DFT results

formula & space group & case & functional & remark & electron work function [eV] \\
\hline
Pt3Cu7(010) surface & C2/m & 5.6 Å thick film & HSE06 & doubtful & 4.83 \\
tetragonal GeP(110) surface & - & 10.0 Å thick film & HISS & - & 4.44 \\
CaMgIn(100) surface & P4/nmm & 4.4 Å thick film & LDA & - & 3.43 \\
ZrAgAl & - & (001) thin film, roughly 11 angstroms thick, using the ordered phase's crystallographic axes, outermost silver atoms replaced by gold & HSE06 & - & 3.95 \\